First-principles data

[LAK on r²SCAN geometries] a-In–Ga–Zn–O with cation ratio In:Ga:Zn = 3:2:1, O atom (bonded to 1 In, 1 Ga and 1 Zn; 3.03 Å from the defect) at interstitial H (charge -1; as H on metal; nearest metals In at 1.7 Å, In at 2.0 Å, Ga at 2.6 Å, Ga at 2.7 Å and Ga at 3.5 Å) (remark: such values missed their lab check; a learned potential made the glass; usually not the lowest form at this charge): quadrupole coupling C_Q of ¹⁷O = -3.39 MHz
[DFT-HSE06] Si, gold at a substitutional site (Au(Si)): distance from the Au atom to its nearest neighbour, Si (charge +1) = 2.39 Å, displacement of the Au atom from the lattice site (charge +1) = 0.18 Å, distance from the Au atom to its nearest neighbour, Si (charge 0) = 2.38 Å, displacement of the Au atom from the lattice site (charge 0) = 0.16 Å, distance from the Au atom to its nearest neighbour, Si (charge -1) = 2.37 Å, displacement of the Au atom from the lattice site (charge -1) = 0.11 Å
[DD-PBE0 on HSE06 geometries] ZnO, nitrogen–zinc complex (N(O)–Zn(i)), charge +2, spin 1/2, about C1 symmetry, nucleus: Zn with 3 O at 1.95 to 1.97 Å and 1 N at 2.09 Å, 2.09 Å from the atom with the most spin (remark: the isotropic part lacks core polarization): isotropic ⁶⁷Zn hyperfine coupling a = -12.5 MHz, axial ⁶⁷Zn hyperfine coupling b (A∥ = a + 2b) = 6.25 MHz
[ωB97M-V//r²SCAN+rVV10] (10-14) surface of CoCl2, ligand transfer Cl* + HCOOH → HCOO* + HCl, which hands HCOO to a top Co atom (originally bonded to 5 Cl), 1.49 nm² cell (remark: not checked against measurements): adsorption energy before reaction (negative if bound) = -0.89 eV, reaction energy (from the separated reactants to the separated products) = 0.42 eV, reaction energy (from the separated reactants to the adsorbed products, before desorption) = 0.01 eV, desorption energy of the gaseous product = 0.41 eV, reaction energy (from the separated reactants to the separated products, in the surface's lowest form found) = 0.18 eV
[transition-state theory on r²SCAN+rVV10] amorphous HfO2 with 6.7 OH per 100 Å² of surface, reaction [C5H9O2]* + Hf(NMe2)4 → NMe2* + [C5H9O2]Hf(NMe2)3* (Hf(NMe2)4 = tetrakis(dimethylamido)hafnium) at a full inhibitor layer of pivalic acid (bound by tBuCOOH + OH* → C5H9O2* + H2O; 3.3 per nm²), 1.19 nm² cell, gas at 10 Pa (remark: not checked against measurements; a chelated product may be lower; a higher saddle may lie on the way; a product has no bond to the surface, and might desorb; an unconfirmed saddle; one patch of a glass that a learned potential made; the product can fall back, so it assumes a further step that takes 1 s; with estimated vibrations): log10 of the net rate per site in s⁻¹, ignoring competing reactions (150 °C) = -26.5, log10 of the net rate per site in s⁻¹, ignoring competing reactions (250 °C) = -25.4, log10 of the net rate per site in s⁻¹, ignoring competing reactions (350 °C) = -24.7
[ωB97M-V//ωB97X-D3(BJ)] gaseous IrCl(NH2)⁺, triplet, cation of: amidochloroiridium (remark: the singlet is spin-contaminated, so the true gap is probably about twice this): electronic energy of the singlet relative to the triplet = 0.18 eV
[harmonic transition-state theory on optB88-vdW//rev-vdW-DF2] reaction Ru(C2H5)Cp(CO)* → RuCp(CO)* + C2H5* on Ru(10-11) (remark: the same calculation in rev-vdW-DF2 missed its lab check on barriers; a bond is so stretched that an adsorbate may be little more than its pieces; the barrier may be far too high, as the path may not begin at the reactant's lowest pose; the path may not begin at the reactant's pose): log10 of the forward rate constant in s⁻¹ (200 °C) = 1.6, log10 of the forward rate constant in s⁻¹ (300 °C) = 3.4, log10 of the forward rate constant in s⁻¹ (400 °C) = 4.6
[PBEsol (partly with r²SCAN force constants) + T-matrix and Boltzmann transport] GaAs, interstitial tungsten atom (W(i)), neutral (remark: the same calculation in r2SCAN missed its lab check; from a small supercell, whose images affect the defect strongly; the force constants are rough): lattice thermal conductivity at 300 K (1e17 defects/cm³) = 35.8 W/(m K), lattice thermal conductivity at 300 K (1e18 defects/cm³) = 34.5 W/(m K), lattice thermal conductivity at 300 K (1e19 defects/cm³) = 27.8 W/(m K), lattice thermal conductivity at 300 K (1e20 defects/cm³) = 14.9 W/(m K), lattice thermal conductivity at 300 K (1e21 defects/cm³) = 5.74 W/(m K)